{"formula": "(001)-oriented monoclinic HfO2 with an aminated surface of 3.8 NH2 bridges and 3.8 OH bridges per nm²", "case": "MoCl5 adsorbed, 1.06 nm² cell", "xc": "rev-vdW-DF2//r2SCAN+rVV10", "remark": "not checked against measurements; the adsorbed molecule has a nearly broken bond; the slab has a lower form", "molecular adsorption energy (negative if bound) [eV]": -1.54}
{"formula": "bare (100) face of TiN", "case": "reaction [CH2O3S]H* + RuO4 → [CH2O3S]ORuO2(OH)* at a full inhibitor layer of methanesulfonic acid (bound by MeSO3H → CH3SO3* + ½ H2; 5.6 per nm²), 1.78 nm² cell", "xc": "r2SCAN+rVV10", "remark": "an unconfirmed saddle; its electronic state is in doubt", "q_Bader of the reacting C atom at the transition state [e]": -0.25, "q_Bader of the reacting H atom at the transition state [e]": 0.51}
{"formula": "a-Al2O3 with a surface OH coverage of 7.2 per nm²", "case": "reaction O-H* + SiMe2(C2H4CF3)(NMe2) → O-SiMe2(C2H4CF3)* + HNMe2 (SiMe2(C2H4CF3)(NMe2) = (dimethylamino)dimethyl(3,3,3-trifluoropropyl)silane), 1.11 nm² cell", "xc": "ωB97M-V//r2SCAN+rVV10", "remark": "not checked against measurements; one patch of a glass that a learned potential made; the slab has a lower form", "adsorbed-product state energy with respect to the isolated reactants [eV]": -2.11, "energy cost of desorbing the volatile by-product [eV]": 0.79}
{"formula": "clean ruthenium (0001) surface", "case": "reaction HfCl4 → HfCl3* + Cl* at a full inhibitor layer of CF3C2H4SH (bound by CF3C2H4SH → C3H4SF3* + ½ H2; 5.7 per nm²), less one molecule per cell,, 1.57 nm² cell", "xc": "r2SCAN+rVV10", "remark": "not checked against measurements; the inhibitors move aside, over an unknown barrier; the reference layer relaxed to a lower form; the top may be a constrained point on the way into the layer", "ΔE‡ relative to the separated reactants [eV]": 0.40, "shift of the transition-state energy by the inhibitor, inhibited less uninhibited surface, each at its best site [eV]": 3.21}
{"formula": "clean tungsten (110) surface", "case": "reaction [C6H5O3P]H* + MoCl5 → [C6H5O3P]MoCl4* + HCl at a full inhibitor layer of phenylphosphonic acid (bound by PhPO3H2 → PC6H6O3* + ½ H2; 2.0 per nm²), 1.48 nm² cell, gas at 10 Pa", "xc": "transition-state theory on r2SCAN+rVV10", "remark": "not checked against measurements; with estimated vibrations", "base-10 logarithm of the reverse rate coefficient in s⁻¹ at 400 °C": 11.9, "log10 γ (γ = reaction probability per collision) at 400 °C": 0.0}
{"formula": "bare Pt(111)", "case": "reaction C4H10O3P* + H2O → BuPO3H2 + OH* at a full inhibitor layer of butylphosphonic acid (bound by BuPO3H2 → PC4H10O3* + ½ H2; 4.8 per nm²), 1.67 nm² cell, gas at 10 Pa", "xc": "transition-state theory on optB88-vdW//r2SCAN+rVV10", "remark": "r2SCAN+rVV10 missed its lab check on layers' densities and losses; a higher saddle may lie on the way", "Arrhenius activation energy referenced to the adsorbed state at 250 °C [eV]": 1.50, "log10 of the surface reaction rate constant relative to the adsorbed state, k in s⁻¹, T = 250 °C": -2.3, "base-10 logarithm of the reverse rate coefficient in s⁻¹ at 250 °C": 6.7, "log10 γ (γ = reaction probability per collision) at 250 °C": -19.8}
{"formula": "Si(100)-(2×1), with one H on each dimer atom, carrying the product of Mo(cht)(CO)3 → Mo(cht)(CO)2* + CO", "case": "reaction Mo(cht)(CO)2* + H2 → Mo(cht)(CO)(H2)* + CO, 1.18 nm² cell", "xc": "HSE06-D3(BJ)//r2SCAN+rVV10", "remark": "not checked against measurements; the saddle may be that of another motion", "Ea from the adsorbed state [eV]": 1.87, "ΔE‡ relative to the separated reactants [eV]": 1.80}
{"formula": "bare (100) face of TiC", "case": "MoOCl4 adsorbed, 1.21 nm² cell", "xc": "r2SCAN+rVV10", "remark": "not checked against measurements", "molecular adsorption energy (negative if bound) [eV]": -3.86}
{"formula": "bare cubic TaN(100), distorted", "case": "reaction SiMe2(NMe2)2 → C6H17N2Si* + H* (by C-H scission, with the H going to the surface's N; SiMe2(NMe2)2 = bis(dimethylamino)dimethylsilane), 1.54 nm² cell", "xc": "optB88-vdW//r2SCAN+rVV10", "remark": "r2SCAN+rVV10 missed its lab check on barriers; a structure isn't fully relaxed; its electronic state is in doubt; the ideal slab's distortion is peculiar to this cell", "Ea from the adsorbed state [eV]": 0.93, "ΔE‡ relative to the separated reactants [eV]": -1.30}
{"formula": "bare Cu(100)", "case": "reaction Ru(EtCp)2 → C14H17Ru* + H* (by C-H scission; Ru(EtCp)2 = bis(ethylcyclopentadienyl)ruthenium) at a full inhibitor layer of aniline (bound by aniline → C6H6N* + ½ H2; 3.9 per nm²), less one molecule per cell,, 1.01 nm² cell, gas at 10 Pa", "xc": "transition-state theory on optB88-vdW//r2SCAN+rVV10", "remark": "not checked against measurements; crowded by its periodic images; the inhibitors move aside, over an unknown barrier; with estimated vibrations", "Arrhenius activation energy referenced to the adsorbed state at 250 °C [eV]": 1.29, "log10 of the surface reaction rate constant relative to the adsorbed state, k in s⁻¹, T = 250 °C": 1.3}
{"formula": "OH-terminated wz-CoO(0001), 5.7 bridge-bonded OH per nm², a model for cobalt's native oxide", "case": "reaction MoO2Cl2 → MoO2Cl* + Cl* at a full inhibitor layer of aniline (bound by aniline + OH* → C6H6N* + H2O; 3.6 per nm²), 1.40 nm² cell", "xc": "HSE06-D3(BJ)//r2SCAN+rVV10", "remark": "not checked against measurements; a higher saddle may lie on the way; from a constrained structure, not a true saddle", "ΔE‡ relative to the separated reactants [eV]": -2.08, "Ea from the adsorbed state [eV]": -0.15, "shift of the transition-state energy by the inhibitor, inhibited less uninhibited surface, each at its best site [eV]": 0.49}
{"formula": "a-SiO2 with a surface OH coverage of 4.1 per nm²", "case": "reaction RuCpEt(CO)2 → Ru(C5H5)Et(CO)* + CO (RuCpEt(CO)2 = dicarbonyl(cyclopentadienyl)(ethyl)ruthenium) at a full inhibitor layer of bis(dimethylamino)dimethylsilane (bound by SiMe2(NMe2)2 + H* → SiC4H12N* + C2H7N; 2.1 per nm²), 1.45 nm² cell", "xc": "HSE06-D3(BJ)//r2SCAN+rVV10", "remark": "not checked against measurements; one patch of a glass that a learned potential made; the slab has a lower form", "adsorbed-product state energy with respect to the isolated reactants [eV]": 1.85, "reaction energy including product desorption, relative to the separated reactants [eV]": 2.03}
{"formula": "clean molybdenum (110) surface", "case": "reaction MoO2Cl2 → MoO2Cl* + Cl* at a full inhibitor layer of hexanethiol (bound by HexSH → C6H13S* + ½ H2; 5.9 per nm²), less one molecule per cell,, 1.54 nm² cell", "xc": "optB88-vdW//r2SCAN+rVV10", "remark": "not checked against measurements; the inhibitors move aside, over an unknown barrier; the reference layer relaxed to a lower form", "adsorbed-product state energy with respect to the isolated reactants [eV]": -2.91}
{"formula": "Cu2O(100) with 5.6 bridging OH per nm² (a model of copper's native oxide), carrying the product of O-H* + CoCp2 → O-Co(C5H5)* + CpH", "case": "reaction Co(C5H5)* + H2 → CoH* + CpH, 1.43 nm² cell", "xc": "rev-vdW-DF2//r2SCAN+rVV10", "remark": "not checked against measurements; the precursor's own reaction is doubtful", "adsorbed-product state energy with respect to the isolated reactants [eV]": -0.31}
{"formula": "native oxide of tungsten, modeled as amorphous WO3 with 4.1 OH per nm²", "case": "H2O adsorbed on a full inhibitor layer of ethanol (bound by EtOH + OH* → C2H5O* + H2O; 3.4 per nm²), 1.46 nm² cell", "xc": "transition-state theory on HSE06-D3(BJ)//r2SCAN+rVV10", "remark": "r2SCAN+rVV10 missed its lab check on layers' densities and losses; one patch of a glass that a learned potential made", "Arrhenius activation energy for molecular desorption (250 °C) [eV]": 0.38, "log10(k_des/s⁻¹) for molecular desorption at 150 °C": 12.0, "log10(k_des/s⁻¹) for molecular desorption at 250 °C": 12.8}
{"formula": "Si0.5Ge0.5(100), with OH on each dimer's Si and H on its Ge, on alternate sides of the row", "case": "tetrakis(dimethylamido)hafnium adsorbed on a full inhibitor layer of (dimethylamino)trimethylsilane (bound by SiMe3(NMe2) + H* → SiC3H9* + C2H7N; 3.3 per nm²), 1.22 nm² cell, gas at 10 Pa", "xc": "transition-state theory on optB88-vdW//r2SCAN+rVV10", "remark": "not checked against measurements; one random arrangement of the alloy; with estimated vibrations", "log10 of the equilibrium fractional coverage by the intact molecule at 250 °C, ignoring reactions": -8.2}
{"formula": "a-Si2N2O with mixed termination (1.7 NH2 + 3.4 OH + 3.4 NH per nm²)", "case": "reaction Mo(PhEt)2 → Mo(PhEt)* + PhEt (Mo(PhEt)2 = bis(ethylbenzene)molybdenum), 1.18 nm² cell", "xc": "HSE06-D3(BJ)//r2SCAN+rVV10", "remark": "not checked against measurements; a structure isn't fully relaxed; its edge-sharing tetrahedra may be unusually reactive; one patch of a glass that a learned potential made; the slab has a lower form", "reaction energy including product desorption, relative to the separated reactants [eV]": 1.39}
{"formula": "NH2/NH-terminated amorphous Si3N4 (4.3 NH2/nm², 4.3 NH/nm²)", "case": "reaction NH2* + OctPO3H2 → C8H18O3P* + NH3 (OctPO3H2 = octylphosphonic acid), 2.33 nm² cell, gas at 10 Pa", "xc": "transition-state theory on optB88-vdW//r2SCAN+rVV10", "remark": "r2SCAN+rVV10 missed its lab check on sticking probabilities; its edge-sharing tetrahedra may be unusually reactive; one patch of a glass that a learned potential made; the slab has a lower form", "log10 of the surface reaction rate constant relative to the adsorbed state, k in s⁻¹, T = 250 °C": 5.0}
{"formula": "a-Ta2O5 (4.7 OH/nm²) bearing O-MoH(C5H5)2* formed by O-H* + Cp2MoH2 → O-MoH(C5H5)2* + H2", "case": "H2 adsorbed, 1.27 nm² cell", "xc": "r2SCAN+rVV10", "remark": "one patch of a glass that a learned potential made; the precursor's own reaction is doubtful; the slab has a lower form", "shortest H_mol···H_surf contact [Å]": 2.24, "Bader charge of the adsorbate [e]": 0.00}